First-principles data

According to r2SCAN ΔSCF, hydrogen in an interstitial position paired with an oxygen self-interstitial in ordered Hf0.5Zr0.5O2 (Pc) (polar orthorhombic phase, Hf and Zr in alternate (001) planes, charge -1, on the O site with 2 Hf at 2.04 to 2.14 Å and 1 Zr at 2.17 Å, atom: Zr with 8 O at 2.06 to 2.31 Å, 2.2 Å from the defect) (remark: such values missed their lab check, which had only other elements) has a Zr 3d core-electron binding energy shift (ΔCEBE) relative to the pristine lattice of -0.31 eV, an initial-state term of ΔEB(Zr 3d) (defective minus perfect crystal) of -0.25 eV and a screening contribution to the Zr 3d binding-energy shift with respect to the pristine crystal of -0.06 eV.
At the PBEsol ΔSCF on HSE06 geometries level, a Zr atom (bonded to 1 H at 1.89 Å and 6 O at 2.08 to 2.33 Å; bonded to the added H; 1.6 Å into the amorphous ZrO2 from the interface) at interstitial H (charge -1; 0.3 Å into the amorphous ZrO2 from the interface) in a stack of amorphous Al2O3 with an amorphous ZrO2 overlayer (remark: atoms' shifts narrowly missed their lab check; one small model of the interface) shows a Zr 3d CLS vs. the same atom with the defect absent of -0.59 eV, a Zr 3d ΔBE, initial-state part (with defect minus without, same atom) of -0.49 eV and a final-state (screening) contribution to the Zr 3d binding energy shift relative to the same atom in the defect-free structure of -0.10 eV.
At the PBEsol ΔSCF on HSE06 geometries level, a Zr atom (bonded to 7 O at 1.97 to 2.54 Å; 2.2 Å from the defect's centre; 1.3 Å into the orthorhombic Hf0.5Zr0.5O2 from the interface) at an O vacancy (charge +2; 0.4 Å into the orthorhombic Hf0.5Zr0.5O2 from the interface) in a stack of orthorhombic Hf0.5Zr0.5O2(100)/amorphous SiO2 stack (remark: atoms' shifts narrowly missed their lab check; one small model of the interface; the alloy is an ordered stand-in; atoms move off their sites) shows a Zr 3d CLS vs. the same atom with the defect absent of 0.62 eV, a Zr 3d ΔBE, initial-state part (with defect minus without, same atom) of 0.68 eV and a final-state (screening) contribution to the Zr 3d binding energy shift relative to the same atom in the defect-free structure of -0.06 eV.
At the PBEsol ΔSCF on r2SCAN geometries level, a vacancy of Zr in ZrSiO4 (I41/amd) (charge -2, atom: Zr with 7 O at 1.96 to 2.24 Å, 3.6 Å from the defect) (remark: such values missed their lab check, which had only other elements) shows a Zr 3d core-electron binding energy shift (ΔCEBE) relative to the pristine lattice of -0.66 eV.
According to r2SCAN ΔSCF, antimony at the zirconium position in monoclinic ZrO2 (P21/c) (charge +1, atom: Zr with 7 O at 2.04 to 2.26 Å, 3.9 Å from the defect) (remark: such values missed their lab check, which had only other elements) has a Zr 3d core-electron binding energy shift (ΔCEBE) relative to the pristine lattice of 0.33 eV, an initial-state term of ΔEB(Zr 3d) (defective minus perfect crystal) of 0.35 eV and a screening contribution to the Zr 3d binding-energy shift with respect to the pristine crystal of -0.02 eV.
At the HSE06 ΔSCF on r2SCAN geometries level, Zr on Si's site next to a vacancy of O in α-quartz SiO2 (P3221) (charge +2, atom: Zr with 6 O at 1.89 to 2.64 Å, part of the defect) (remark: such values missed their lab check, which had only other elements; an unsure alignment) shows a Zr 3d XPS chemical shift vs. Zr on the Si site (q = 0) of 2.05 eV.
According to PBEsol ΔSCF on r2SCAN geometries, Zr on Hf's site next to interstitial O in monoclinic HfO2 (P21/c) (charge -2, atom: Zr with 8 O at 2.08 to 2.52 Å, part of the defect) (remark: such values missed their lab check, which had only other elements) has a Zr 3d XPS chemical shift vs. Zr on the Hf site (q = 0) of -0.48 eV.
At the PBEsol ΔSCF on r2SCAN geometries level, a Zr atom (bonded to 8 O at 2.00 to 2.63 Å; bonded to the added O; 3.4 Å into the monoclinic ZrO2(010) from the electrode's outer plane) at interstitial O (1.8 Å into the monoclinic ZrO2(010) from the electrode's outer plane) in a stack of m-ZrO2(010) with TiN(001) top and bottom electrodes and 5.5 additional O atoms per nm² (remark: atoms' shifts narrowly missed their lab check; one small model of the interface; includes a wider rearrangement of the stack; the shift's zero is unsure by a few tenths of an eV) shows a Zr 3d XPS chemical shift relative to the average binding energy 3–5.5 Å from the metal electrode in defect-free monoclinic ZrO2(010) of -0.10 eV, a Zr 3d binding energy shift due to initial-state effects, taking as reference the mean line 3 to 5.5 Å from the metal in the defect-free monoclinic ZrO2(010) film of -0.11 eV and a final-state term of ΔEB(Zr 3d) relative to the mean EB at 3–5.5 Å from the metal in defect-free monoclinic ZrO2(010) of 0.01 eV.